Calculated properties

Ni4Cu4Zn (I4/mmm), (001) surface plane, 5.3 Å thick film; r2SCAN; surface energy: 2.12 J/m²
Mn2Hg5, (100) film, ~10 Å thick, outermost Hg replaced by Ag; PBEsol+DMFT; largest lasting moment of a d shell in the paramagnet: 3.803 μB; largest instantaneous moment of a d shell: 3.864 μB
MgMn2O8 (P-3m1), sheet, number of layers: 1; LDA+U (remark: doubtful); hole mass (harmonic mean over directions): 2.052 m_e
zinc-blende aluminium nitride, Na-on-Al substitution (NaAl), site fraction 1/27; r²SCAN+rVV10; substitution energy: 7.37 eV
gamma-Nb4N3 (I4/mmm), Co substituting for Nb (4-fold site), 5% Co; r2SCAN; density of states within about 0.4 eV of the Fermi level: 0.385 states/eV per atom; spin polarisation near the Fermi level: -3.88 %; net spin moment of the cell: 1.657 μB; largest spin moment on one atom: 1.700 μB
SnGeSi10 (Pmm2); SG4; calculated gap between filled and empty levels: 0.108 eV
Cs5Hg19 (I4/m), Al-on-Hg substitution (AlHg) (4-fold site), site fraction 1/19; r²SCAN+SOC (remark: doubtful: it includes the strain energy of another functional's geometry); substitution energy: 0.85 eV
ScInS2 (P63/mmc), (11-20) surface plane, 3.7 Å thick film; r2SCAN; calculated band gap: 2.39 eV
Sr2CuO2Cl (R-3m), N-on-O substitution (NO), site fraction 1/8; PBEsol+U+D3; net spin moment of the cell: 1 μB; largest spin moment on one atom: 0.530 μB
HgZn3S4 (Pmn21), Cd substituting for Zn (site 1 of 2), 1 in 12; HSE06; calculated widest gap near the Fermi level: 2.346 eV; calculated gap between filled and empty levels: 2.346 eV
Mg2IrAl3 (P63/mmc), (10-10) surface plane, 13.6 Å thick film; MS-PBEl; work function: 3.72 eV
MnP-type nickel monosilicide (Pnma), (001) surface plane, 5.5 Å thick film; LDA (remark: doubtful: it includes the strain energy of another functional's geometry); surface energy: 2.19 J/m²
InSbO3 (R3m), (11-20) surface plane, 11.9 Å thick film; HSE06 (remark: doubtful: the cells may differ in a second way, such as a distortion that only some of them made, so their differences needn't come from the stated change); electron affinity: 3.45 eV
Ni2Ge (dinickel germanide) (P-62m), Al-on-Ge substitution (AlGe) (site 1 of 2), site fraction 1/9; PBEsol; density of states within about 0.4 eV of the Fermi level: 0.600 states/eV per atom
Ba2SnTe3 (P-3m1), (11-20) surface plane, 4.8 Å thick film; HISS+SOC; electron affinity: 2.14 eV
Ru5Co7 (P-6m2); PET-OMat-S (machine-learned potential); elastic constant C44: 104.2 GPa; Poisson's ratio (Hill average): 0.267
LaAu5 (P6/mmm), Zn-on-Au substitution (ZnAu) (6-fold site), 10% Zn doping; r²SCAN+D4; density of states within about 0.4 eV of the Fermi level: 0.551 states/eV per atom
ZrRu (Cmcm); rVV10 (remark: doubtful: it includes the strain energy of another functional's geometry); formation energy: -0.51 eV per atom; vs measured: ZrRu (Pm-3m): formation enthalpy -150 kJ/mol (calorimetry)
HfTi3C3N (R3m), Bi-on-Hf substitution (BiHf), site fraction 1/4; PBEsol; density of states within about 0.4 eV of the Fermi level: 0.186 states/eV per atom
Ga2AlBAs4 (R3m), (11-20) surface plane, 7.7 Å thick film; sX-LDA; ionization energy: 5.60 eV
alpha-bismuth iron oxide, Mo-on-Fe substitution (MoFe), site fraction 1/6; PBEsol (remark: doubtful: the moment doesn't fit the electron count, so bands are partly filled on this k-mesh); net spin moment of the cell: 2.68 μB; largest spin moment on one atom: 3.517 μB
PdAu2Sn6, (100) film, around 10 Å in thickness, indices relative to the ordered structure's axes; PBEsol (remark: doubtful); density of states within about 0.2 eV of the Fermi level: 0.540 states/eV per atom
Co2PdNi (P-6m2), (11-20) surface plane, 7.7 Å thick film; r2SCAN; magnetic moment: 1.24 μB per atom
SrCO3 (strontium carbonate) (Ama2), Ge-on-C substitution (GeC), site fraction 1/6; RS-DDH; calculated widest gap near the Fermi level: 7.863 eV; calculated gap between filled and empty levels: 7.863 eV
InVCGe (R3m), sheet, 2 layers; r²SCAN+rVV10; density of states within about 0.2 eV of the Fermi level: 0.368 states/eV per atom
Ni5Al (Pmmn); SevenNet-0 (machine-learned potential); volume: 11.1 Å³ per atom
Co4Ni3 (P63/m), neutral Ni vacancy defect (VNi), 28-atom supercell, Ni-rich conditions; MACE-MPA-0 (machine-learned potential); formation energy: 1.69 eV
GaSb (gallium(III) antimonide) (R-3m), (10-11) surface plane, 11.1 Å thick film; HSE06; calculated band gap: 0.00 eV; vs measured: bulk GaSb (phase not stated): band gap 0.67 eV (near room temperature)
CsAgS3 (C2/c); HSE06; calculated widest gap near the Fermi level: 2.390 eV; calculated gap between filled and empty levels: 2.390 eV
HfZr2TiN4 (P3m1), (11-20) surface, 4.6 Å film; MS1; work function: 3.61 eV
Ti4MnSe8 (F-43m); HSE06; calculated band gap: 0.00 eV
In2Ga3AsSb4 (R3m), (11-20) surface, 4.4 Å film; PET-MAD-S 1.6 (machine-learned potential); surface energy: 0.44 J/m²